Compound; Space group; System; Method; Remark; Result
NbTi; I4/mmm, #139; -; HSE06; -; density of states within about 0.2 eV of the Fermi level 1.341 states/eV per atom
CaNbRh2; -; (110)-oriented film, approximately 9 Å thick, indexed in the ordered unit cell, with Sr on the outermost Ca sites; LDA; -; density of states within about 0.2 eV of the Fermi level 0.810 states/eV per atom
CoGaIrSc(1 1 0) surface; F-43m, #216; film thickness 6.4 Å; BEEF-vdW; -; density of states within about 0.2 eV of the Fermi level 0.644 states/eV per atom
LaRh4Sn6(0 0 1) surface; I-42m, #121; film thickness 9.6 Å; HSEsol; -; density of states within about 0.2 eV of the Fermi level 0.371 states/eV per atom
S2SmTl; R-3m, #166; -; r²SCAN; -; "density of states within about 0.2 eV of the Fermi level 0.516 states/eV per atom; mean Fermi velocity 0.909 10⁵ m/s; spin polarisation near the Fermi level 89.68 %; largest spin moment on one atom 4.984 μB"
Pd7Si2Y; I4/mmm, #139; -; HSE12; -; density of states within about 0.2 eV of the Fermi level 0.219 states/eV per atom
CoNi2Al2; I4/mmm; (001) surface, 14.4 Å film; LDA; -; density of states within about 0.2 eV of the Fermi level 0.589 states/eV per atom
Pt8Te; I4/mmm, #139; -; HSE06; -; density of states within about 0.2 eV of the Fermi level 0.714 states/eV per atom
PtSi; -; (101)-oriented film, thickness ≈ 8 Å, Ni substituted for the outermost Pt; PBEsol; -; density of states within about 0.2 eV of the Fermi level 0.317 states/eV per atom
Al2GaNi4Y(11-20) surface; R-3m, #166; film thickness 8.0 Å; PBEsol; -; density of states within about 0.2 eV of the Fermi level 0.609 states/eV per atom
YbAl2Si2; P-3m1; (11-20) surface, 12.4 Å film; r²SCAN; doubtful; density of states within about 0.2 eV of the Fermi level 1.419 states/eV per atom
TiW8(1 1 0) surface; I4/mmm, #139; film thickness 6.7 Å; PBEsol; -; density of states within about 0.2 eV of the Fermi level 0.953 states/eV per atom
CoPd2; C2/m; (001) surface, 11.9 Å film; r²SCAN; -; "density of states within about 0.2 eV of the Fermi level 0.753 states/eV per atom; spin polarisation near the Fermi level -66.58 %; largest spin moment on one atom 2.271 μB"
ordered Ta0.5Nb0.5W(1 1 0) surface; P4/mmm, #123; film thickness 6.8 Å; r²SCAN; -; density of states within about 0.2 eV of the Fermi level 0.914 states/eV per atom
MgY2Cu2; P4/mbm; -; HISS+SOC; doubtful; density of states within about 0.2 eV of the Fermi level 0.796 states/eV per atom
CoIr8; I4/mmm, #139; -; r²SCAN+rVV10; -; density of states within about 0.2 eV of the Fermi level 0.959 states/eV per atom
Bi2PtSe; R-3m, #166; -; TM; -; "density of states within about 0.2 eV of the Fermi level 0.512 states/eV per atom; mean Fermi velocity 8.899 10⁵ m/s"
Ag4Cu; -; (001)-oriented film, ~9 Å thick ({111} of the parent cubic lattice), outermost Ag replaced by Li; HSE06; -; density of states within about 0.2 eV of the Fermi level 0.259 states/eV per atom
AuIn4Sb(11-20) surface; R-3m, #166; film thickness 6.9 Å; HSE12s; -; density of states within about 0.2 eV of the Fermi level 0.396 states/eV per atom
Ag8Sb(1 1 0) surface; I4/mmm, #139; film thickness 12.3 Å; HSEsol; -; density of states within about 0.2 eV of the Fermi level 0.257 states/eV per atom
Ge2IrPt(0 0 1) surface; P2_1/m, #11; film thickness 6.2 Å; r²SCAN+SOC; -; density of states within about 0.2 eV of the Fermi level 0.394 states/eV per atom
Au4Sc5Zr(1 0 1) surface; P4/mmm, #123; film thickness 9.8 Å; LDA; -; density of states within about 0.2 eV of the Fermi level 1.225 states/eV per atom
Al5Fe2Ti; I4/mmm, #139; -; PBEsol; doubtful: it relaxed to a cell whose proportions differ from the given one's by over 8%; "density of states within about 0.2 eV of the Fermi level 0.884 states/eV per atom; spin polarisation near the Fermi level -34.97 %; shear modulus (Hill average) 72.42 GPa; Young's modulus (Hill average) 183.9 GPa; elastic constant C11 251.8 GPa; elastic constant C12 47.96 GPa"
S3SeTaW; Cm, #8; 2D sheet, 2-layer stack; r²SCAN+SOC; -; density of states within about 0.2 eV of the Fermi level 0.432 states/eV per atom